Simulation summary

We ran r²SCAN on Cd2Ge3O8 (C2/m) and found that its shortest distance from O to its first shell of neighbours is 1.863 Å and its longest distance from O to its first shell of neighbours is 2.018 Å.

We ran r2SCAN+rVV10 on CdGeI4 (C2/m) (at 2 GPa) and found that its lattice constant a is 15.06 Å, its lattice constant b is 4.163 Å, its lattice constant c is 7.164 Å, its density is 5.804 g/cm³, its mean distance to the nearest neighbour is 2.964 Å and its shortest distance from I to its first shell of neighbours is 2.962 Å.

We ran r²SCAN on MgTa2S4 (magnesium tantalum sulfide) (Pnnm) and found that its hole mass (harmonic mean over directions) is 0.523 m_e.

When CoB (cobalt boride) (Pnma) (-0.75% biaxial strain in the (100) plane) is calculated with PBEsol, the calculated band gap is 0.00 eV. In the lab, unstrained CoB (Pnma) shows a band gap of 0 eV (a metal, no gap).

When Hf2SnO (hafnium tin oxide) (Fdd2) is calculated with vdW-DF2, the calculated band gap is 0.00 eV.

We ran r²SCAN on HfMo6P4 (hafnium molybdenum phosphide) (P-6m2) (at 1.5 GPa) and found that its change in volume is -0.622 %.

We ran PBEsol on K3BiAs6Se12 (P-3) (+2% uniaxial strain along [1-100], other dimensions held) and found that its energy relative to the unstrained cell is 1.019 meV/atom and its uniaxial stress, positive in tension is 0.722 GPa.

We ran PBEsol on Mn5CuGe2 (manganese copper germanide) (Amm2) and found that its volume is 11.7 Å³/atom.